An ordered alloy with Sc on 1 of 8 Ti sites in TiN in Fm-3m (neutral Ti7ScN8 cell of symmetry Fm-3m, in tension along [100], other stresses relaxed) was studied in DFT-r2SCAN, where its dilatation at 15% applied strain in tension equals 10.2 %, its dilatation at 17.5% applied strain in tension equals 11.9 % and its dilatation at 20% applied strain in tension equals 13.7 %.
Within DFT-r2SCAN, a periodically ordered alloy containing 1 Y_Al per 4 Al lattice sites in aluminum nitride in P6_3mc (WZ structure, P3m1 Al3YN4 cell, charge state q = 0, Y substituted on whole (0001) planes, tension ∥ [0001], other σij = 0) (remark: the cell distorts with no load, and only one orientation of that was followed; a plane has slipped, so the cell is no longer wurtzite) is found to have a dilatation at 13.8% applied strain in tension of 11.1 %, a dilatation at 15% applied strain in tension of 12.3 %, a dilatation at 16.2% applied strain in tension of 13.8 % and a dilatation at 17.5% applied strain in tension of 15.5 %.